Compound & Space group & System & experiment & Functional & Remark & Result \\
\hline
orthorhombic Ta$_{2}$Au & Fmmm, No. 69 & Zr replacing Ta, 8.33% Zr & - & DFT-r2SCAN & - & cell length a 3.720 Å; lattice parameter b 4.295 Å; lattice constant c 13.36 Å; ⟨d$_{NN}$⟩ (dopant site, 12-fold coordination) 2.976 Å; change in cell volume per atom 1.298 % \\
Ti5Al2C3 & R-3m & Sb substituting for Ti (site 3 of 3), 1 in 20 & - & DFT-r2SCAN & - & cell length a 3.070 Å; lattice constant c 48.66 Å; ⟨d$_{NN}$⟩ (dopant site, 3-fold coordination) 2.299 Å; change in cell volume per atom 0.738 % \\
CeSnBi2 & C2/m & - & - & DFT-PBEsol & - & cell length a 6.892 Å; lattice parameter b 6.919 Å; lattice constant c 4.606 Å; ρ 10.23 g/cm3; avg. NN distance r$_{NN}$ 3.353 Å; Ce–neighbour distance averaged over the 12 closest atoms 3.389 Å \\
CuAl2-type Ta$_{2}$Ni & - & Pd replacing Ni, 1 in 8 & - & DFT-r2SCAN & - & cell length a 6.218 Å; lattice constant c 4.869 Å; ⟨d$_{NN}$⟩ (dopant site, 10-fold coordination) 2.650 Å; change in cell volume per atom 1.483 % \\
monoclinic KTeOF$_{3}$ & P2$_{1}$, No. 4 & Bi replacing Te, 1 in 4 & - & DFT-PBEsol & - & cell length a 5.969 Å; lattice constant c 7.895 Å; ⟨d$_{NN}$⟩ (dopant site, 4-fold coordination) 2.189 Å \\
tetragonal Fe$_{8}$Co & I4/mmm, No. 139 & - & - & DFT-PBEsol & - & cell length a 8.385 Å; lattice constant c 2.800 Å; ρ 8.531 g/cm3; avg. NN distance r$_{NN}$ 2.417 Å; Fe–neighbour distance averaged over the 8 closest atoms 2.423 Å \\
rock-salt AlP & Fm-3m & - & AlP (F-43m): density = 2.42 g/cm³ & DFT-r2SCAN & - & cell length a 5.040 Å; ρ 3.008 g/cm3; avg. NN distance r$_{NN}$ 2.520 Å; P–neighbour distance averaged over the 6 closest atoms 2.520 Å \\
Cu3Au-type TaIr$_{3}$ & - & Fe replacing Ir, 1 in 24 & - & DFT-r2SCAN & - & cell length a 3.889 Å; ⟨d$_{NN}$⟩ (dopant site, 12-fold coordination) 2.721 Å; change in cell volume per atom -0.704 % \\
YAl$_{3}$O$_{6}$ & - & film, in (100) orientation,, about 10 Å thick (on the ordered crystal's own axes) & - & DFT-PBEsol & - & cell length a 5.242 Å; lattice parameter b 8.493 Å; avg. NN distance r$_{NN}$ 1.783 Å; thickness d from the bottommost to the topmost atom 8.495 Å \\
tetragonal Cs$_{2}$Ca$_{2}$PAs & P4mm, No. 99 & Ag replacing Ca, 1 in 8 & - & DFT-r2SCAN & - & cell length a 5.071 Å; lattice constant c 8.196 Å; ⟨d$_{NN}$⟩ (dopant site, 4-fold coordination) 2.848 Å; change in cell volume per atom -2.402 % \\
MoSSe & - & Cl replacing Se in a sheet, 1 in 12 & - & DFT-r2SCAN & - & cell length a 3.256 Å; lattice parameter b 5.644 Å; thickness d from the bottommost to the topmost atom 3.330 Å; ⟨d$_{NN}$⟩ (dopant site, 3-fold coordination) 2.491 Å; relative change in area per atom 0.515 % \\
monoclinic Hf$_{4}$NbC$_{5}$ & C2/m, No. 12 & Sc replacing Hf (site 1 of 2), 1 in 12 & - & DFT-r2SCAN & - & cell length a 5.641 Å; lattice parameter b 3.257 Å; lattice constant c 13.44 Å; ⟨d$_{NN}$⟩ (dopant site, 6-fold coordination) 2.338 Å; change in cell volume per atom 0.073 % \\
InAl3B2P6 & P1 & Ge substituting for In, 1 in 4 & - & DFT-r2SCAN & - & cell length a 3.676 Å; lattice parameter b 6.137 Å; lattice constant c 9.702 Å; ⟨d$_{NN}$⟩ (dopant site, 4-fold coordination) 2.341 Å; change in cell volume per atom -1.067 % \\
cubic Ra$_{2}$IrNiO$_{6}$ & Fm$\bar{3}$m, No. 225 & - & - & DFT-r2SCAN & - & cell length a 8.160 Å \\
Hf2TaS5Te & P3m1 & - & - & r2SCAN+D3(BJ) & - & cell length a 3.579 Å; lattice constant c 18.22 Å \\
orthorhombic SrCu$_{2}$O$_{3}$ & Cmmm, No. 65 & Ni replacing Cu, 1 in 12 & - & DFT-r2SCAN & - & cell length a 3.912 Å; lattice parameter b 11.49 Å; lattice constant c 3.513 Å; ⟨d$_{NN}$⟩ (dopant site, 4-fold coordination) 1.886 Å; change in cell volume per atom -0.215 % \\
hexagonal Y$_{2}$Pt$_{3}$Cu & P6$_{3}$/mmc, No. 194 & Zr replacing Y, 1 in 12 & - & DFT-r2SCAN & - & cell length a 5.483 Å; lattice constant c 8.280 Å; ⟨d$_{NN}$⟩ (dopant site, 16-fold coordination) 3.149 Å; change in cell volume per atom -0.579 % \\
spinel FeV$_{2}$O$_{4}$ & - & Al replacing Fe, 1 in 4 & - & DFT-PBEsol & - & cell length a 8.272 Å; ⟨d$_{NN}$⟩ (dopant site, 4-fold coordination) 1.793 Å; change in cell volume per atom -0.623 % \\
rhombohedral Ti$_{2}$Hf$_{2}$MoC$_{5}$ & R$\bar{3}$m, No. 166 & - & - & DFT-r2SCAN & - & cell length a 3.151 Å; lattice constant c 38.66 Å \\
Gd3InO6 & R-3 & Zr substituting for In (site 2 of 2), 1 in 4 & - & DFT-PBEsol & - & cell length a 9.618 Å; lattice constant c 11.13 Å; ⟨d$_{NN}$⟩ (dopant site, 6-fold coordination) 2.121 Å; change in cell volume per atom 0.243 % \\
cubic Nb$_{9}$Mo$_{7}$ & Pm$\bar{3}$m, No. 221 & Pb replacing Mo (site 2 of 3), 1 in 14 & - & DFT-r2SCAN & - & cell length a 6.489 Å; ⟨d$_{NN}$⟩ (dopant site, 8-fold coordination) 2.890 Å; change in cell volume per atom 1.578 % \\
tetragonal Zn$_{2}$SiO$_{4}$ & I$\bar{4}$2d, No. 122 & Cr replacing Si, 1 in 4 & - & DFT-r2SCAN & - & cell length a 7.032 Å; lattice constant c 6.517 Å; ⟨d$_{NN}$⟩ (dopant site, 4-fold coordination) 1.773 Å; change in cell volume per atom 1.737 % \\
Hf2FeCu & P4/mmm & - & - & DFT-PBEsol & - & cell length a 3.109 Å; lattice constant c 6.472 Å; ρ 12.64 g/cm3; avg. NN distance r$_{NN}$ 2.711 Å; smallest interatomic separation 2.692 Å \\
SrMgZn & P4/nmm & - & - & DFT-r2SCAN & - & cell length a 4.589 Å; lattice constant c 7.999 Å; ρ 3.496 g/cm3; avg. NN distance r$_{NN}$ 3.049 Å; smallest interatomic separation 2.874 Å \\
trigonal Ga$_{4}$Al$_{2}$NP$_{5}$ & P3m1, No. 156 & - & - & DFT-PBEsol & - & cell length a 3.747 Å; lattice constant c 18.51 Å \\
HfSi6C7 & Imm2 & - & - & DFT-r2SCAN & - & cell length a 3.133 Å; lattice parameter b 22.37 Å; lattice constant c 4.405 Å; ρ 4.637 g/cm3; avg. NN distance r$_{NN}$ 1.898 Å; Si–neighbour distance averaged over the 4 closest atoms 1.899 Å \\
double perovskite Ca$_{2}$OsInO$_{6}$ & - & - & - & DFT-r2SCAN & not the ground state & cell length a 5.475 Å; lattice parameter b 5.693 Å; lattice constant c 9.563 Å \\
ZrTi2N3 & P-3m1 & P substituting for N (site 4 of 4), 1 in 24 & - & DFT-r2SCAN & - & cell length a 3.100 Å; lattice constant c 15.26 Å; ⟨d$_{NN}$⟩ (dopant site, 6-fold coordination) 2.410 Å; change in cell volume per atom 2.342 % \\
monoclinic Fe$_{3}$Ir$_{8}$ & C2/m, No. 12 & - & - & DFT-PBEsol & - & cell length a 8.401 Å; lattice parameter b 3.755 Å; lattice constant c 9.607 Å; ρ 19.36 g/cm3; avg. NN distance r$_{NN}$ 2.639 Å; conventional unit cell angle β 105.2 ° \\
tetragonal Mg$_{6}$CuGaO$_{8}$ & P4/mmm, No. 123 & - & - & DFT-r2SCAN & - & cell length a 4.205 Å; lattice constant c 8.561 Å \\
cubic Cr & Pm$\bar{3}$n, No. 223 & Sc on a lattice site (12-fold site), 1 in 32 & - & DFT-r2SCAN & - & cell length a 4.543 Å; ⟨d$_{NN}$⟩ (dopant site, 12-fold coordination) 2.634 Å; change in cell volume per atom 2.286 % \\
Ga2Al5P7 & R3m & - & - & DFT-r2SCAN & - & cell length a 3.869 Å; lattice constant c 66.33 Å \\